First-principles data

single Ru adatom at an A step (with a square microfacet), with Mg in every third site of its edge, of Ru(0001) by PBEsol (remark: the adatom is metastable, as it's lower once it enters or rearranges the surface; the added element's arrangement is assumed) -> distance to the nearest Ru atom (at the step's foot) 2.45 Å, Bader charge (at the step's foot) -0.05 e, magnitude of its Hirshfeld spin moment (at the step's foot) 0.00 μB
third transition state in the aqueous cleavage of the Hf-O bond of Hf(OH)3-OAl(OH)2(H2O) (a cluster model of doped or mixed HfO2) by H3PO4, 3 further explicit waters, etchant at 1 mol/L, a path on which the metal first binds the new group; at this point: Hf-O breaks by B3LYP-D4/C-PCM -> Hf-O distance (bond to the leaving group) 3.232 Å, magnitude of the imaginary frequency 135 cm-1